Computed values

compound	symmetry	case	method	remark	result	measured
Hg3AsSe4I	P6_3mc, #186	-	PBE+D3(BJ)	-	a-axis lattice constant 7.807 angstrom; lattice parameter c 9.756 angstrom; mass density 7.220 g cm⁻³; mean nearest-neighbour (NN) spacing 2.598 angstrom; mean interlayer d-spacing 4.878 angstrom	a = 7.69, c = 9.968 Å (hexagonal)
GeSiN2O	Cm, #8	-	r2SCAN+rVV10	-	atomic volume 12.7 Å^3/atom	-
Ca2ZnN2	I4/mmm, #139	(100)-oriented surface, 8.9 Å thick layer	r²SCAN	doubtful: it includes the strain energy of another functional's geometry	surface energy per unit area 1.54 J m⁻²	-
PdPtCl4	Pc, #7	freestanding sheet, thickness of 2 layers	PBE+D3(BJ)	-	cleaving energy 0.37 J m⁻²	-
galena (PbS)	Fm-3m	neutral S interstitial, 32-atom cell, Pb-rich	GGA-PBE	-	ΔEf 3.01 eV	-
Hf3Rh3Si2Ge	P-6	-	r²SCAN	-	atomic volume 15.8 Å^3/atom	-
Pd2TeSe3	P2_1, #4	(100)-oriented surface, 12.1 Å thick layer	GGA-PBE	-	mean nearest-neighbour (NN) spacing 2.447 angstrom; z_max − z_min of the slab's atomic positions 11.20 angstrom; closest atom–atom distance 2.397 angstrom	-
α-Sn	Fd-3m	(001) surface, 5.0 Å film, hydrogen-capped	GGA-PBE	-	CBM depth below vacuum 3.92 eV	-
Ru2ZnSi	P4/mmm	-	PET-OMAD-S (machine-learned potential)	-	B0 212 GPa	-
trigonal SrGe2	-	point defect Sr_i^×, 27-atom supercell, Sr-rich conditions	PBE+D3(BJ)	doubtful: it includes the strain energy of another functional's geometry	ΔEf 2.62 eV	-
TiVGe2Si2	F222, #22	(110)-oriented surface, 6.3 Å thick layer	r²SCAN	-	work function Φ 4.71 eV	-
Si5Ge3	P-43m, #215	point defect Sb_Si (next to 3 Ge and 1 Si), x_Sb = 5%	GGA-PBEsol	-	theoretical maximum bandgap in the neighbourhood of the Fermi energy 0.424 eV; theoretical highest occupied to lowest unoccupied eigenvalue gap 0.000 eV	-